With DFT (r2SCAN), we obtain for orthorhombic BaSrIr$_2$ (#26) a heat of formation of -0.3 eV atom⁻¹.
Calculations on the (010) surface plane of monoclinic Mn$_2$TiSe$_4$ (#8) (5.2 Å slab) with hybrid DFT (HSE06) (remark: doubtful: the cells may be in different spin or electronic states, so their differences needn't come from the stated change) yield a net magnetization of 1.3 μ_B/atom.
Calculations on the (11$\bar{2}$0) surface plane of hexagonal ScZrSnC (#187) (8.3 Å slab) with DFT (r2SCAN) yield a γ$_{surf}$ of 1.9 J m-2.
With hybrid DFT (HSE06), we obtain for monoclinic Fr$_2$Tl$_3$I$_5$ (#12) (remark: doubtful) a direction-averaged hole mass m$_h$ (harmonic mean) of 1.613 m0.
With PET-MAD-S 1.6 (machine-learned potential), we obtain for the neutral $\mathrm{Sn_{Se}}$ defect in a sheet of Pd$_5$SnSe$_2$ (32 atoms per supercell, pure elements as reference) a formation energy of 0.5 eV.
Calculations on the $\mathrm{Ir_{Pt}}$ defect in tetragonal SrPt$_2$Cd$_4$ (#136) (site fraction 1/8) with PET-OMat-S (machine-learned potential) yield a substitutional energy of 1.4 eV.
Calculations on the $\mathrm{S_{Te}}$ defect (next to 6 Pb) in trigonal Pb$_2$CdSeTe$_2$ (#156) (site fraction 1/8) with hybrid DFT (HSE06) yield a theoretical widest DOS gap near the Fermi level E$_F$ of 0.764 eV and a theoretical ε(lowest unoccupied) − ε(highest occupied) of 0.764 eV.
With DFT (r2SCAN), we obtain for the (10-10) surface of ScAu5 (P-62m) (17.3 Å film) a mean NN distance of 2.820 Å, a vertical distance between the film's topmost and bottommost nuclei of 15.88 Å and a min. internuclear distance of 2.665 Å.
Calculations on the (100) surface plane of tetragonal FeCoPt$_4$Ni$_2$ (#139) (3.8 Å slab) with hybrid DFT (HSE06) yield an electron work function of 5.1 eV.
With DFT (r2SCAN), we obtain for a (11$\bar{2}$0)-oriented film of MnCuGa (with a thickness of about 8 Å) a net magnetization of 1.2 μ_B/atom.
Calculations on tetragonal Ga$_4$AlSb$_5$ (#119) with DFT (PBEsol) yield a theoretical widest DOS gap near the Fermi level E$_F$ of 0.234 eV and a theoretical ε(lowest unoccupied) − ε(highest occupied) of 0.234 eV. When Al0.2Ga0.8Sb (alloy, F-43m) is measured, the band gap is 0.94 eV (300 K, cast ingot, p-type 8.6e17 to 2.8e18 cm-3, optical).
Calculations on Ge4 S1 Se1 Sn4 Te6 (P1̄, triclinic) with DFT (r2SCAN) (remark: doubtful: the gap is so narrow that the bands may be inverted) yield a CBM effective mass of 0.12 m0.